Formula	Symmetry	System	Method	Remark	Substitution energy E_sub [eV]
anti-CdI2-type Ti2O	P-3m1	W substituting for Ti, 1 in 18	PET-OMAD-S (machine-learned potential)	-	2.23
A15 Nb3Al	#223	Fe replacing Nb (Fe_Nb), substitution level 1/24	r2SCAN	-	0.94
TaAlB	#15	C replacing B (C_B), substitution level 1/10	MACE-MPA-0 (machine-learned potential)	-	1.67
Ti3Se4	#176	Ir replacing Ti (Ir_Ti), substitution level 1/12	PET-OMat-S (machine-learned potential)	-	2.99
Sc4NS	#12	B replacing N (B_N), substitution level 1/6	r2SCAN	-	3.07
SrFe2PAs	#107	Ga replacing As (Ga_As), substitution level 1/5	PBEsol	-	1.29
In3N2As	#156	Sn replacing As (Sn_As) (site 2 of 2), substitution level 1/6	PBEsol	doubtful	0.87
corundum-type Ti2O3	-	vanadium replacing Ti, substitution level 1/16	r²SCAN+D3(BJ)-ATM	doubtful: it includes the strain energy of another functional's geometry	1.00
ordered W1.5Mo1.5Al	#155	Ga replacing Al (Ga_Al), substitution level 1/8	HSE06	-	0.33
D019 Ti3Sn	-	Pb replacing Sn (Pb_Sn), substitution level 1/6	r2SCAN	-	0.83
K4MnCl6	#229	I replacing Cl (I_Cl), substitution level 1/18	SevenNet-0+D3(BJ) (machine-learned potential)	doubtful: this method may have relaxed the cell to another structure than the given one	0.49
RuAl2	Fddd	Os substituting for Ru, 1 in 8	PBEsol	-	0.44